Calculated properties

Ag substituting for Ni at the Σ3 (112)[1-10] symmetric tilt grain boundary in CsCl-type NiAl, 4.98 solute atoms per nm² | LAK + Landauer transport (remark: the same calculation in r2SCAN missed its lab check on pure metals' clean boundaries; the solute changed the boundary's structure; may not be converged) | ΔγGB (specific resistance change from the clean GB) 0.049 fΩ m² | resistance-area product 0.355 fΩ m² | mean reflection coefficient for electrons 27.1 % | Landauer conductance per unit area 0.7628 ×10¹⁵ S/m²
Mo substituting for Ru at the Σ3 (112)[1-10] symmetric tilt grain boundary in CsCl-type RuAl, 2.29 solute atoms per nm² | LAK + Landauer transport (remark: the same calculation in r2SCAN missed its lab check on pure metals' clean boundaries; may not be converged) | ΔγGB (specific resistance change from the clean GB) 0.319 fΩ m² | resistance-area product 1.02 fΩ m² | mean reflection coefficient for electrons 58.1 % | Landauer conductance per unit area 0.5718 ×10¹⁵ S/m²
boron at a Σ5 (001) twist grain boundary in face-centered cubic rhodium, interstitial solute, areal density 2.77 nm⁻² | PBEsol + Landauer transport (remark: the same calculation in r2SCAN missed its lab check on pure metals' clean boundaries; the solute changed the boundary's structure; the functionals differ widely on the added resistance; may not be converged) | ΔγGB (specific resistance change from the clean GB) 0.014 fΩ m² | resistance-area product 0.435 fΩ m² | mean reflection coefficient for electrons 50.7 % | Landauer conductance per unit area 1.165 ×10¹⁵ S/m²
Cl-doped Σ3 (110) twist grain boundary of bcc Mo, substitutional at Mo site, 2.37 solute atoms/nm² | LAK + Landauer transport (remark: the same calculation in r2SCAN missed its lab check on pure metals' clean boundaries; the solute changed the boundary's structure; may not be converged) | ΔγGB (specific resistance change from the clean GB) 0.4 fΩ m² | resistance-area product 1.19 fΩ m² | mean reflection coefficient for electrons 57.0 % | Landauer conductance per unit area 0.4783 ×10¹⁵ S/m²
C solute at the fcc Ir Σ7 (321)[-111] STGB, interstitial solute, areal density 1.21 nm⁻² | PBEsol + spin-orbit coupling + Landauer transport (remark: the same calculation in r2SCAN missed its lab check on pure metals' clean boundaries; may not be converged) | ΔγGB (specific resistance change from the clean GB) -0.045 fΩ m² | resistance-area product 0.698 fΩ m² | mean reflection coefficient for electrons 57.2 % | Landauer conductance per unit area 0.8189 ×10¹⁵ S/m²
O at the asymmetric 86° grain boundary (8 -9 1 5)/(4 -3 -1 -15) in hcp Ru, lowest arrangement found, 1.93 solute atoms per nm² | LAK + Landauer transport (remark: the same calculation in r2SCAN missed its lab check on pure metals' clean boundaries; the solute changed the boundary's structure) | ΔγGB (specific resistance change from the clean GB) 0.030 fΩ m² | resistance-area product 0.852 fΩ m² | R̄ (incident from (8 -9 1 5) grain) 55.4 % | R̄ (incident from (4 -3 -1 -15) grain) 61.3 % | Landauer conductance per unit area 0.6849 ×10¹⁵ S/m²
fcc Cu asymmetric Σ75 grain boundary (3 -4 0)/(2 -11 10) (52.2°) with interstitial H, site ranked 78 of 151 by stability with a machine-learned interatomic potential (1 = most stable), 1.04 solute atoms/nm² | r2SCAN + Landauer transport (remark: this method missed its lab check on pure metals' clean boundaries) | ΔγGB (specific resistance change from the clean GB) 0.027 fΩ m² | resistance-area product 0.223 fΩ m² | mean reflection coefficient for electrons 20.6 % | Landauer conductance per unit area 0.9269 ×10¹⁵ S/m²
Sc substituting for Al at the Σ11 (113)[1-10] symmetric tilt grain boundary in L12 Al3Sc, solute coverage 1.81 atoms/nm² | LAK + Landauer transport (remark: the same calculation in r2SCAN missed its lab check on pure metals' clean boundaries; may not be converged) | ΔγGB (specific resistance change from the clean GB) -0.11 fΩ m² | resistance-area product 1.66 fΩ m² | mean reflection coefficient for electrons 48.7 % | Landauer conductance per unit area 0.2928 ×10¹⁵ S/m²
Al substituting for Si at the Σ5 (310)[001] symmetric tilt grain boundary in fluorite CoSi2, 1.12 solute atoms per nm² | r2SCAN + Landauer transport (remark: this method missed its lab check on pure metals' clean boundaries; a lower structure may exist; may not be converged) | ΔγGB (specific resistance change from the clean GB) 0 fΩ m² | resistance-area product 2.35 fΩ m² | mean reflection coefficient for electrons 65.1 % | Landauer conductance per unit area 0.2774 ×10¹⁵ S/m²
C (interstitial) at the C54-TiSi2 (113) twin GB, 1.4 solute atoms per square nanometre, a-axis shortest, c-axis longest | r2SCAN + Landauer transport (remark: this method missed its lab check on pure metals' clean boundaries; may not be converged) | ΔγGB (specific resistance change from the clean GB) 0.17 fΩ m² | resistance-area product 1.84 fΩ m² | mean reflection coefficient for electrons 52.5 % | Landauer conductance per unit area 0.2854 ×10¹⁵ S/m²
MoSi2 (C11b structure) with Mo replaced by Ag at the (112)[1-10] STGB, solute coverage 2.44 atoms/nm² | LAK + Landauer transport (remark: the same calculation in r2SCAN missed its lab check on pure metals' clean boundaries; the functionals differ widely on the added resistance; may not be converged; sensitive to the cell, as the crystal has few channels) | ΔγGB (specific resistance change from the clean GB) -2.1 fΩ m² | resistance-area product 14.3 fΩ m² | mean reflection coefficient for electrons 62.4 % | Landauer conductance per unit area 0.04367 ×10¹⁵ S/m²
C interstitial at the (2 -3 5)/(-1 0 -1) asymmetric GB (104°) of NiSi (MnP structure), site ranked 2 of 147 by stability with a machine-learned interatomic potential (1 = most stable), 0.79 solute atoms/nm² | LAK + Landauer transport (remark: the same calculation in r2SCAN missed its lab check on pure metals' clean boundaries; may depend on the cell's size; may not be converged) | ΔγGB (specific resistance change from the clean GB) 0.56 fΩ m² | resistance-area product 2.57 fΩ m² | R̄ (incident from (2 -3 5) grain) 59.0 % | R̄ (incident from (-1 0 -1) grain) 61.8 % | Landauer conductance per unit area 0.2355 ×10¹⁵ S/m²